{"compound": "methylated a-SiO2 representing SiOCH, with surface densities of 2.8 nm⁻² for Si-CH3 and 1.4 nm⁻² for OH", "system": "reaction O-H* + RuCpEt(CO)2 → O-RuEt(CO)2* + CpH (RuCpEt(CO)2 = dicarbonyl(cyclopentadienyl)(ethyl)ruthenium) at a full inhibitor layer of (dimethylamino)trimethylsilane (bound by SiMe3(NMe2) + H* → SiC3H9* + C2H7N; 0.7 per nm²), 10 Pa gas pressure, 1.45 nm² cell", "method": "transition-state theory on HSE06-D3(BJ)//r2SCAN+rVV10", "remark": "not checked against measurements; one patch of a glass that a learned potential made; the slab may have a lower form; with estimated vibrations", "activation energy for reaction out of the adsorbed state from the Arrhenius equation at 250 °C [eV]": 1.66, "log10[k(250 °C)/s⁻¹] for the adsorbed precursor state reacting": -3.6, "log10 of the backward rate constant (s⁻¹) at 250 °C": 9.3, "Arrhenius activation energy for desorption of the gaseous product at 250 °C [eV]": 0.82, "log10 of the rate coefficient for desorption of the gaseous product in s⁻¹ at 250 °C": 9.6, "lg of the reactive collision probability at the surface at 250 °C": -16.0}